When Se substituting for As (Se_As) in tetragonal BeLiAs (space group P4/nmm, tetragonal) (1 in 8) is calculated with PET-OMat-S (machine-learned potential), the energy of substitution is -0.08 eV.
We ran Stillinger-Weber (force field) on the (010) orthorhombic ordered Cd₀.₂₅Zn₀.₇₅S surface (space group Amm2, orthorhombic) (14.0 Å film) and found that its surface energy per unit area is 1.20 J m-2.
We ran HSE06@PBE on a nanosheet of monoclinic Ga₃InSe₂S₂ (space group Pm, monoclinic) (2 layers) and found that its EA is 3.79 eV.
When Y2Hf2Zr3Ti (space group Fmm2) is calculated with PW91 (remark: doubtful: it includes the strain energy of another functional's geometry), the E_form is 0.11 eV atom⁻¹.
When the (110) surface of rutile GeO2 (space group P42/mnm) (6.3 Å film) is calculated with MACE-MPA-0 (machine-learned potential), the surface energy per unit area is 0.78 J m-2.
When the (110) rock-salt PbS surface (14.6 Å film) is calculated with r²SCAN, the EA is 4.04 eV. In experiments on PbS (Fm-3m), the electron affinity is 4.6 eV (300 K).
We ran GGA-PBE on the (110) surface of HfZrO4 (space group I41/a) (7.1 Å film) (remark: doubtful: it includes the strain energy of another functional's geometry) and found that its surface energy per unit area is 1.02 J m-2.
We ran PBE+D3(BJ) on a nanosheet of berndtite (SnS₂) (space group P3̄m1, trigonal) (3 layers) and found that its EA is 5.19 eV. As measured, SnS2 (P-3m1) has an electron affinity of 4.16 eV (single crystal, 300 K, slight surface contamination, possible band bending, XPS and IPES).
We ran LDA on the (112̄0) rhombohedral PdCo surface (space group R3̄m, rhombohedral) (4.0 Å film) and found that its mean density of states in a window of roughly ±0.2 eV centred on E_F is 1.823 states/eV per atom, its spin polarisation in the vicinity of the Fermi level is -79.37 % and its largest atomic spin magnetic moment is 2.054 Bohr magnetons.
When the (110) orthorhombic CuNi₂Ir surface (space group Pmmm, orthorhombic) (8.5 Å film) is calculated with GGA-PBE, the surface energy per unit area is 1.87 J m-2.
When the (112̄0) NiAs-type CrSb surface (space group P6₃/mmc, hexagonal) (6.0 Å film) is calculated with GGA-PBE, the surface energy per unit area is 1.07 J m-2.
When trigonal Sn₃Rb₂CsBr₉ (space group P3̄m1, trigonal) is calculated with GGA-PBE, the volumetric mass density is 3.757 g/cm^3, the mean nearest-neighbour (NN) spacing is 3.139 angstrom, the unit-cell parameter a is 8.304 angstrom, the unit-cell edge length c is 10.21 angstrom, the mean interatomic distance between cesium and its 12 nearest neighbouring atoms is 4.180 angstrom and the mean interatomic distance between rubidium and its 12 nearest neighbouring atoms is 4.152 angstrom.